CH2OH adsorbed on Al-terminated Al3Ta(110) by rev-vdW-DF2 => shortest bond from adsorbate C to surface Al 2.05 Å, shortest bond from adsorbate O to surface Al 1.94 Å, C-H bond length within the adsorbate 1.10 Å, C-O bond length within the adsorbate 1.51 Å, O-H bond length within the adsorbate 0.98 Å
amorphous SiO2 with 4.1 OH per 100 Å² of surface, reaction O-H* + Ru(tmm)(CO)3 → O-Ru(CO)3(tmm·H)* (Ru(tmm)(CO)3 = tricarbonyl(trimethylenemethane)ruthenium) at a full inhibitor layer of 1,3-dimethylimidazol-2-ylidene (bound by IMe + H* → C5H9N2*; 0.7 per nm²), 1.45 nm² supercell by ωB97M-V//r²SCAN+rVV10 (remark: not checked against measurements; one patch of a glass that a learned potential made; the slab has a lower form) => transition-state energy (relative to the separated reactants) 0.74 eV, activation barrier (from the adsorbed state) 1.49 eV, shift of the transition-state energy by the inhibitor (inhibited less uninhibited surface, each at its best site) 0.61 eV, reaction energy (from the separated reactants to the adsorbed products) -0.64 eV
transfer of OH from adsorbed W(OH) to the W(110) surface, leaving a W adatom by RPBE//rev-vdW-DF2 => activation barrier from the adsorbed reactant 1.07 eV
gaseous TaO(OMe)3⁻, doublet, anion of: trimethoxooxotantalum by ωB97X-D3(BJ) (remark: the ion is at best metastable) => lowest Hirshfeld spin population on one methoxo ligand 0.05, highest Hirshfeld spin population on one methoxo ligand 0.07
Si4O5N2 layer on Si(001), Si dangling bond (backed by three Si, a centre of the Pb family) with added S near the interface, z = 0.9 Å into Si, with z = 0 at interface 1 by HISS (remark: one site in one model; a metastable level in HSE06; a lower structure may be missing; the passivant also bonds to other atoms; a nearby site is lower; a lower state of another sort isn't counted; the same calculation in HSE06 missed its lab check) => transition level above valence band of Si (0/-1) 0.51 eV
butanal adsorbed on bare monoclinic WO3(001), intact molecule, surface coverage 0.92 nm^-2 by ωB97M-V//r²SCAN+rVV10 => adsorption energy (negative if bound) -1.39 eV
amorphous multicomponent oxide with In, Ga and Zn cations in a mole ratio of 2:2:1, Zn atom (neighbours O at 1.90, 1.94, 1.97 and 2.01 Å; nearest metal Ga at 2.67 Å; 2.49 Å from the defect) at interstitial H (charge +1; as a hydroxyl; nearest metals Zn at 2.3 Å, Zn at 2.5 Å, In at 2.7 Å, Ga at 2.9 Å and Ga at 3.0 Å) by r²SCAN ΔSCF (remark: not checked against measurements; a learned potential made the glass; includes a lasting rearrangement of the glass; without the cell's charged background, about 0.2 eV higher per unit of positive charge) => core-level Zn 2p binding-energy shift (relative to its element's mean in the defect-free film) 0.33 eV
Si2N2O (amorphous surface, NH2: 1.7 nm⁻², OH: 3.4 nm⁻², NH: 3.4 nm⁻²), band of the O-H stretch of OH bonded to Si (the higher in wavenumber of 2 such; one mode per cell), cell area 1.2 nm² by rev-vdW-DF2 (remark: such values missed their lab check in r2SCAN+rVV10; one small patch, and a learned potential made the glass) => harmonic wavenumber 3668 cm-1
gas-phase reaction Al(C2H5)2Br → AlH(C2H5)Br + C2H4 by r²SCAN+rVV10//PBE0-D3(BJ) (remark: the same calculation in ωB97M-V missed its lab check on main-group barriers; the saddle lies below the separated products) => activation enthalpy at 298 K (one step) 119.4 kJ/mol
short-circuited thin-film capacitor of (001)-oriented P4mm PbTiO3 contacted by the RuO2 planes of two SrRuO3(001) electrodes, 17 cation planes thick, ending in PbO, cubic perovskite SrRuO3 strained to fit the film, abrupt single-domain model, with Ba in place of all the outermost cations at its top interface, polarized away from the top interface by r²SCAN+rVV10 (remark: not checked against measurements) => out-of-plane strain in the film's middle (relative to the bulk at the same in-plane lattice) -3.2 %, mean out-of-plane polar cation-anion offset in the bulk 0.41 Å
4H-SiC (P63mc), F on C's site next to a vacancy of C, 4H polytype, charge +2, spin 1/2, on the quasi-cubic site of C and the quasi-cubic site of C, about C1 symmetry by HSE06 => net spin on all the C atoms 0.34 electrons, net spin on all the F atoms 0.00 electrons, net spin on all the Si atoms 0.67 electrons
Ag (#225), In solute–vacancy exchange jump into a neighboring Ag site, jump vector (0, 0.5, 0.5) in fractional coordinates, jump length 2.9 Å by RPBE (remark: not checked against measurements) => energy barrier 0.35 eV